First-principles data

Crystal	Symmetry	Case	Functional	Remark	Result
PdAu4Cu3Sn4	C2/m	-	WC	-	density of states N(E) averaged over approximately EF ± 0.4 eV 0.352 states/eV per atom
AsFe4P	P4mm, No. 99	+2.4% biaxial strain in the (001) plane, other dimensions held	revPBE	-	density of states N(E) averaged over approximately EF ± 0.4 eV 0.972 states/eV per atom; largest local magnetic moment (spin contribution) 2.243 μ_B
Co3Pd	Imm2	no spin	DFT-PBEsol	doubtful	density of states N(E) averaged over approximately EF ± 0.4 eV 2.640 states/eV per atom
C2NbSi	P3m1, No. 156	-	DFT-PBEsol	-	density of states N(E) averaged over approximately EF ± 0.4 eV 0.321 states/eV per atom
Ga2NSb	P3m1, No. 156	on the lattice of Ga2NAs	DFT-PBE	-	density of states N(E) averaged over approximately EF ± 0.4 eV 0.253 states/eV per atom
ReS2Se2W	P3m1, No. 156	-	DFT-PBE	-	density of states N(E) averaged over approximately EF ± 0.4 eV 0.417 states/eV per atom
Nb2Se8WZr	Imm2, No. 44	-	PBE+D3(BJ)	-	density of states N(E) averaged over approximately EF ± 0.4 eV 0.627 states/eV per atom
C2HfTa3	P63/mmc, No. 194	-	revTPSS	-	density of states N(E) averaged over approximately EF ± 0.4 eV 0.579 states/eV per atom
monoclinic cobalt diantimonide	P21/c, No. 14	-	DFT-r2SCAN	-	density of states N(E) averaged over approximately EF ± 0.4 eV 0.229 states/eV per atom
WTi3O8	P2/m	-	DFT-PBE	doubtful	density of states N(E) averaged over approximately EF ± 0.4 eV 0.396 states/eV per atom
GePd4Si	P-6, No. 174	-	DFT-PBE	-	density of states N(E) averaged over approximately EF ± 0.4 eV 0.229 states/eV per atom
MgMnN3Zn	Cc, No. 9	+2.4% biaxial strain in the (100) plane	DFT-PBE	-	density of states N(E) averaged over approximately EF ± 0.4 eV 0.226 states/eV per atom; spin polarization ratio near the Fermi energy 30.58 %; largest local magnetic moment (spin contribution) 1.529 μ_B; E_strain 9.735 meV atom⁻¹; mean in-plane stress σ∥ (positive = tensile) 5.825 GPa
Pt3Pd4NiSi8	Pm	at 9 GPa	DFT (LDA)	-	density of states N(E) averaged over approximately EF ± 0.4 eV 0.247 states/eV per atom
N6Nb4TiZr	C2, No. 5	at 3 GPa	DFT-r2SCAN	-	density of states N(E) averaged over approximately EF ± 0.4 eV 0.355 states/eV per atom
TaNb2ReS8	P2/m	-	optB88-vdW	-	density of states N(E) averaged over approximately EF ± 0.4 eV 0.515 states/eV per atom
AgCu2Sb	P3m1, No. 156	-	DFT-PBE	-	density of states N(E) averaged over approximately EF ± 0.4 eV 0.372 states/eV per atom
SeTe7V3W	Pm, No. 6	-1% biaxial strain in the (001) plane	r2SCAN+rVV10	-	density of states N(E) averaged over approximately EF ± 0.4 eV 0.604 states/eV per atom; E_strain 2.110 meV atom⁻¹; mean in-plane stress σ∥ (positive = tensile) -1.410 GPa
AuIn2Pd9	Cmmm, No. 65	at 6 GPa	optB88-vdW	doubtful	density of states N(E) averaged over approximately EF ± 0.4 eV 0.731 states/eV per atom
As2BSc	Cm, No. 8	-	DFT-PBE	-	density of states N(E) averaged over approximately EF ± 0.4 eV 0.257 states/eV per atom
CdO10W4Zn	Amm2, No. 38	-	DFT-PBEsol	-	density of states N(E) averaged over approximately EF ± 0.4 eV 0.296 states/eV per atom
MgPdTe4	P21/c, No. 14	on the lattice of MgNiTe4	DFT-PBEsol	-	density of states N(E) averaged over approximately EF ± 0.4 eV 0.497 states/eV per atom
molybdenum monocarbide	P3m1, No. 156	-	DFT-r2SCAN	-	density of states N(E) averaged over approximately EF ± 0.4 eV 0.423 states/eV per atom
V2Hf2S7Se	P3m1	-	DFT-PBEsol	-	density of states N(E) averaged over approximately EF ± 0.4 eV 0.390 states/eV per atom; spin polarization ratio near the Fermi energy 67.51 %; largest local magnetic moment (spin contribution) 1.391 μ_B
Cr7W6	R-3m, No. 166	+1.5% biaxial strain in the (0001) plane	SCAN	doubtful: the average over energy may be far from the value at the Fermi level itself, and can even change the other way	density of states N(E) averaged over approximately EF ± 0.4 eV 0.993 states/eV per atom